crystal  symmetry  case  method  remark  result  measured
Co3NiGe4  Pm  on the lattice of Ir3NiGe4  r2SCAN  -  mean distance to the nearest neighbour 2.419 Å; mean distance from the Co site to its 10 nearest neighbours 2.685 Å  -
ordered Mg₀.₅Zn₀.₂₅Cd₀.₂₅O  C2/m, monoclinic  -  r2SCAN  -  median energy of the optical transitions 9.501 eV  -
Mg₂AlSi₂  Immm, orthorhombic  uniaxial [010] strain of -0.8%  PBEsol  -  volume 17.8 Å³ per atom  -
rock-salt ZnO  Fm3̄m, cubic  uniaxial [001] strain of -1.5%  mBJ  -  calculated smallest direct gap 4.379 eV  unstrained ZnO (hexagonal, P63mc): band gap = 3.3 eV
Co2In  P63/mmc  -  HSE06  doubtful: the run may have ended in a false, metastable or unconverged electronic or spin state  density of states within about 0.2 eV of the Fermi level 0.263 states/eV per atom; spin polarisation near the Fermi level -35.85 %; largest spin moment on one atom 2.077 μB  -
Mn2CoPd  P4/mmm  -  PET-OMat-S (machine-learned potential)  -  volume 13.6 Å³ per atom  -
AgBaCoH₆  F4̄3m, cubic  -  PBEsol  -  energy of formation -0.21 eV per atom  -
W₂CrMn  Fm3̄m, cubic  lattice parameters set to Nb₂CrMn values  PBEsol  -  bulk modulus 230 GPa  -
ordered Cd₀.₂₅Hg₀.₇₅S  R3m, rhombohedral  uniaxial [11̄00] strain of +0.8%  PET-OMAD-S+D3(BJ) (machine-learned potential)  -  volume 24.5 Å³ per atom  -
Rb2TeSeS4  P1  -1.2% uniaxial strain along [001]  PBEsol  -  calculated band gap 1.31 eV  -
La₂GeI₂  R3̄m, rhombohedral  under 2 GPa pressure  rev-vdW-DF2  doubtful: the gap is so narrow that the bands may be inverted  hole mass (harmonic mean over directions) 0.301 m_e  -
Pd2CuPb  Pmmn  -  r2SCAN  -  density 12.28 g/cm³; mean distance to the nearest neighbour 2.738 Å; lattice constant a 4.654 Å; lattice constant b 5.735 Å; lattice constant c 4.900 Å; mean distance from the Pb site to its 12 nearest neighbours 2.867 Å  -
Ca2CdTe3  Immm  -  r2SCAN  -  hole mass (harmonic mean over directions) 0.388 m_e; shear modulus (Hill average) 22.84 GPa; Young's modulus (Hill average) 58.30 GPa; Poisson's ratio (Hill average) 0.276; longitudinal speed of sound in a polycrystal 3.811 km/s  -
CaLaLiIn  P-43m  -  PET-MAD-S 1.6 (machine-learned potential)  -  volume 29.0 Å³ per atom  -
VBSe  R-3m  -  HSE06  doubtful: it includes the strain energy of another functional's geometry  energy of formation -0.83 eV per atom  -
Ag₂GeS₃  Cc, monoclinic  -  PBEsol  -  lattice constant a 6.702 Å; lattice constant b 12.10 Å; lattice constant c 6.663 Å; density 4.937 g/cm³; mean distance to the nearest neighbour 2.308 Å; β of the conventional cell 106.8 °  Ag2GeS3 (orthorhombic, Cmc21): density = 4.828 g/cm³ (calculated from lattice parameters, X-ray)
VMo₂TaSe₈  P3m1, trigonal  uniaxial [112̄0] strain of +1.5%  r2SCAN+rVV10  -  volume 21.3 Å³ per atom  -
Cu₂AlF₅  Immm, orthorhombic  -  PET-MAD-S 1.6 (machine-learned potential)  -  lowest optical phonon at the zone centre (negative if imaginary) 40.38 cm⁻¹  -
Sr₂CuF₆  Cmce, orthorhombic  -  r2SCANh  -  net moment 0.11 μB per atom  -
ordered Mg₀.₂₅Cd₀.₅Hg₀.₂₅Te  P3m1, trigonal  P3m1 ordering, 10% unlike pairs  PBEsol  -  energy relative to the P3m1 order with 20% unlike pairs -1.126 meV/atom  -
NbRuCoAl₉  R3, rhombohedral  -  PBEsol  -  net moment 0.12 μB per atom  -
Nb₂ZrSeTe₅  P3m1, trigonal  (0001) plane strained biaxially by +1.2%  r2SCAN+D3(BJ)  -  strain normal to the (0001) plane -0.776 %  -
SrVAsO₆  P312, trigonal  lattice parameters set to BaVAsO₆ values  HSE06  -  calculated band gap 3.15 eV  -
TaSnS₃Se  Pm, monoclinic  -  HSE06  -  calculated band gap 0.00 eV  -
SrPbF₆  R3̄, rhombohedral  lattice parameters set to BaPbF₆ values  r2SCAN  -  elastic constant C11 30.74 GPa; elastic constant C12 31.65 GPa; elastic constant C13 6.27 GPa; elastic constant C33 67.35 GPa; elastic constant C44 2.90 GPa  -
WO₃  Pm3̄m, cubic  strained +1.5% in shear between [110] and [001]  r2SCAN  -  calculated smallest direct gap 1.996 eV  unstrained WO3 (P21/c): smallest direct gap = 3.5 eV (direct optical gap, photoelectrochemical)
HgAs₂  Pna2₁, orthorhombic  lattice parameters set to ZnAs₂ values  PBEsol  doubtful  hole mass (harmonic mean over directions) 0.280 m_e  -
Cs3K2AuSb2  R-3m  on the lattice of Cs3K2AuAs2  PBEsol  -  calculated band gap 1.19 eV  -
A-site-ordered perovskite SrCu₃Sn₄O₁₂  -  -  MACE-MPA-0 (machine-learned potential)  -  bulk modulus 172 GPa  -
VCrB₄  Pmma, orthorhombic  lattice parameters set to VWB₄ values  PBEsol  -  net moment 0.23 μB per atom  -
As₄S₃  R3̄m, rhombohedral  -  rev-vdW-DF2  -  energy of formation -0.14 eV per atom  -
LaY2ScP4  Imma  -  SOGGA11  -  energy of formation -1.81 eV per atom  -